| Compound | Space group | System | Functional | Result | measured |
|---|---|---|---|---|---|
| Ge3N4 | I-42m | - | r²SCAN | elastic shear modulus 91 GPa; Young modulus 230 GPa | Ge3N4 (γ, spinel, Fd-3m): shear modulus = 141 GPa (nanoindentation) |
| Ag₂CdAt₄ | I-42m | - | r2SCAN+rVV10 | average volume per atom 39 Å³ per atom | - |
| NiMnTi₂N₄ | P4/mmm | - | r²SCAN | average volume per atom 9 Å³ per atom | - |
| CrReO₄ | P-1 | - | r2SCAN+U | density ρ 8.22 g cm⁻³; energy relative to the most stable decomposition products 32 meV atom⁻¹ | - |
| In₂Ge₂Te | I4₁/amd | (112) surface plane | r2SCAN+rVV10 | γ_surf 0.6 J/m2 | - |
| Cr3BO6 | Pnma | - | r2SCAN+U | bulk modulus B0 219 GPa | - |
| TiTa₃C₄ | Pm-3m | - | r²SCAN | E_form -0.8 eV atom⁻¹ | - |
| Ga₂ZrO₅ | P2/c | - | r²SCAN | average volume per atom 10 Å³ per atom | - |
| Mg₇NiMn₆O₁₄ | R-3 | - | HSE | maximum on-site magnetic moment 4.24 μ_B; magnetisation μ0M 0.00 T; energy by which FM order is favored over the best competing order -40 meV per magnetic atom | - |
| Li₃PdTe₂ | Immm | - | r²SCAN | magnetic moment 0.0 Bohr magnetons per atom | - |
| NiZnAsBr | Pmmn | - | r2SCAN+rVV10 | density ρ 5.46 g cm⁻³; energy relative to the most stable decomposition products 117 meV atom⁻¹; atomization energy per atom 3.22 eV atom⁻¹; density of states at the Fermi energy 0.34 per eV per atom | - |
| Ag₂ZnSb | P-3m1 | - | r2SCAN+rVV10 | E_form 0.0 eV atom⁻¹ | - |
| HfZr₂C | C2/m | without spin polarization | r²SCAN | average volume per atom 19 Å³ per atom | - |
| NaFeMoO₅ | C2/c | - | r²SCAN | average volume per atom 13 Å³ per atom | - |
| TaFe₂ | P6₃/mmc | - | GGA-PBEsol | density ρ 13.14 g cm⁻³; energy relative to the most stable decomposition products -62 meV atom⁻¹; density of states at the Fermi energy 0.90 per eV per atom | - |
| hexagonal Mn₃Ge | - | - | r2SCAN, by a search for non-collinear orders | total magnetic moment allowing for noncollinear order 0.00 μB per formula unit | - |